Simulation summary

| formula | case | functional | remark | result |
|---|---|---|---|---|
| α-cristobalite SiO2(101) surface with 4.9 single silanol groups per nm² | Sb atom (in C6H18ClSb2Si2; bonded to Cl and Sb, and to O of the surface) of the adsorbed product of the step O-SbCl2* + Sb(SiMe3)3 → O-SbCl(Sb(SiMe3)2)* + SiMe3Cl (earlier: SbCl3 binds at O-H and loses Cl as HCl), surface coverage 0.61 nm⁻² | r²SCAN on r²SCAN+rVV10 geometries | the product may have lower forms | Bader charge of Sb (ground state) 1.32 e |
| a free-standing (111) film of 5 cation layers cut from polar orthorhombic (Pca21) HfO2 | polar axis c, with 4 × (O added as a peroxide) on each face per 45 Å² cell | r²SCAN on r²SCAN+rVV10 geometries | not checked against measurements; the relaxation didn't fully converge; unsure, as the film's gap is nearly or fully closed in r2SCAN+rVV10; without spin, though a triplet is lower in r2SCAN+rVV10; includes the effect of the field from its faces' net charge | excess energy per surface area (mean of both faces, relative to the crystal and free O2 at 0 K) 2.299 J/m²; energy relative to the bulk monoclinic (P21/c) phase and free O2 at 0 K 706.3 meV per cation; energy change from the bare film (per O added as a peroxide, taking up O2, negative if favorable) 0.559 eV |